DFT results

r2SCAN meta-GGA predicts that a neutral barium vacancy (next to 2 N and 1 P) in Ba6PN2 [P-1, No. 2] (36-atom supercell) has a mean outward relaxation of the nearest neighbours around the defect of 0.413 Å and a largest host-atom relaxation distance of 0.526 Å.
r2SCAN meta-GGA predicts that a neutral iodine vacancy in vacancy-ordered double perovskite cesium hexaiodotellurate(IV) (36-atom supercell) has a mean outward relaxation of the nearest neighbours around the defect of -0.167 Å and a largest host-atom relaxation distance of 0.182 Å.
GGA-PBEsol gives a neutral phosphorus vacancy (site 3 of 4) in Fe3CoP4 [Pm, No. 6] (32-atom supercell) a mean outward relaxation of the nearest neighbours around the defect of 0.006 Å and a largest host-atom relaxation distance of 0.108 Å.
r2SCAN meta-GGA predicts that a neutral carbon-on-nitrogen antisite (site 1 of 2) in Hf5ZrC4N2 [P3m1, No. 156] (48-atom supercell) has a mean outward relaxation of the nearest neighbours around the defect of -0.015 Å and a largest host-atom relaxation distance of 0.022 Å.
r2SCAN meta-GGA predicts that a neutral Hf vacancy in Hf3ZrC4 [Pm-3m] (32-atom cell) (remark: doubtful: the cell's symmetry or starting geometry may have kept it from a lower structure) has a mean outward relaxation of the nearest neighbours around the defect of 0.113 Å and a largest host-atom relaxation distance of 0.117 Å.
r2SCAN meta-GGA predicts that a neutral aluminum vacancy (5-fold site) in CaAgAl6 [P4/mmm, No. 123] (32-atom supercell) has a mean outward relaxation of the nearest neighbours around the defect of -0.191 Å and a largest host-atom relaxation distance of 0.198 Å.
GGA-PBEsol gives a neutral platinum atom occupying a Cm lattice site in CmPt2 [Fd-3m, No. 227] (24-atom supercell) a mean outward relaxation of the nearest neighbours around the defect of -0.051 Å and a largest host-atom relaxation distance of 0.302 Å.
r2SCAN meta-GGA predicts that a neutral lanthanum vacancy (site 1 of 3) in La7Ir3 [P6_3mc, No. 186] (40-atom supercell) has a mean outward relaxation of the nearest neighbours around the defect of 0.133 Å and a largest host-atom relaxation distance of 0.189 Å.
r2SCAN+D3(BJ) predicts that a neutral tungsten vacancy (site 1 of 3) in VW3Se8 [Pmm2, No. 25] (24-atom supercell) has a mean outward relaxation of the nearest neighbours around the defect of 0.031 Å and a largest host-atom relaxation distance of 0.141 Å.
r2SCAN meta-GGA predicts that a neutral sulfur vacancy (site 2 of 2) in Cd6S5Se [P31m, No. 157] (36-atom supercell) has a mean outward relaxation of the nearest neighbours around the defect of -0.414 Å and a largest host-atom relaxation distance of 0.459 Å.
r2SCAN meta-GGA gives a neutral cadmium vacancy (next to 2 S, 1 Se and 1 Te) in Cd6S2Se3Te [P31m, No. 157] (36-atom supercell) a mean outward relaxation of the nearest neighbours around the defect of -0.093 Å and a largest host-atom relaxation distance of 0.249 Å.
r2SCAN meta-GGA gives a neutral selenium vacancy (next to 2 V) in CsVSe3 [C222_1, No. 20] (40-atom supercell) a mean outward relaxation of the nearest neighbours around the defect of 0.378 Å and a largest host-atom relaxation distance of 0.538 Å.
r2SCAN meta-GGA gives a neutral Cu vacancy in Ca2MgCu2 [P-3m1] (30-atom cell) a mean outward relaxation of the nearest neighbours around the defect of 0.058 Å and a largest host-atom relaxation distance of 0.404 Å.
r2SCAN meta-GGA gives a neutral barium vacancy in BaPd2Ga [Pmmn, No. 59] (32-atom supercell) a mean outward relaxation of the nearest neighbours around the defect of 0.027 Å and a largest host-atom relaxation distance of 0.169 Å.
r2SCAN meta-GGA predicts that a neutral rubidium vacancy in Rb2PdSe2 [Immm, No. 71] (35-atom supercell) has a mean outward relaxation of the nearest neighbours around the defect of -0.031 Å and a largest host-atom relaxation distance of 0.359 Å.
r2SCAN meta-GGA gives a neutral Bi-on-S antisite in RhBiS2 [R-3m] (28-atom cell) a mean outward relaxation of the nearest neighbours around the defect of 0.079 Å and a largest host-atom relaxation distance of 1.039 Å.
r2SCAN meta-GGA gives a neutral palladium-on-germanium antisite in La2Pd5Ge2 [P4/mmm, No. 123] (36-atom supercell) a mean outward relaxation of the nearest neighbours around the defect of 0.001 Å and a largest host-atom relaxation distance of 0.432 Å.
r2SCAN meta-GGA predicts that a neutral silver vacancy (site 3 of 4) in Ag7Al [P4/mmm, No. 123] (32-atom supercell) has a mean outward relaxation of the nearest neighbours around the defect of -0.037 Å and a largest host-atom relaxation distance of 0.050 Å.
r2SCAN meta-GGA gives a neutral palladium vacancy (site 3 of 3) in RhPd3Ge4 [Pm, No. 6] (32-atom supercell) (remark: doubtful: the result may have an error that comes from the set-up or the analysis) a mean outward relaxation of the nearest neighbours around the defect of -0.053 Å.
r2SCAN meta-GGA gives a neutral titanium vacancy in orthorhombic TiNiSi [Pnma, No. 62] (24-atom supercell) a mean outward relaxation of the nearest neighbours around the defect of -0.027 Å and a largest host-atom relaxation distance of 0.123 Å.
r2SCAN meta-GGA gives a neutral cesium vacancy in Cs2PtH4 [P4_2/mnm, No. 136] (28-atom supercell) a mean outward relaxation of the nearest neighbours around the defect of 0.155 Å and a largest host-atom relaxation distance of 0.352 Å.
r2SCAN meta-GGA gives a neutral platinum vacancy in PtNi3 [I4/mmm, No. 139] (32-atom supercell) a mean outward relaxation of the nearest neighbours around the defect of -0.061 Å and a largest host-atom relaxation distance of 0.086 Å.
r2SCAN meta-GGA gives a neutral aluminum-on-platinum antisite in PtNiAl2 [I-4m2, No. 119] (36-atom supercell) a mean outward relaxation of the nearest neighbours around the defect of -0.024 Å and a largest host-atom relaxation distance of 0.262 Å.
r2SCAN meta-GGA predicts that a neutral silicon-on-hafnium antisite in HfCoSi [Pnma, No. 62] (24-atom supercell) has a mean outward relaxation of the nearest neighbours around the defect of -0.025 Å and a largest host-atom relaxation distance of 0.162 Å.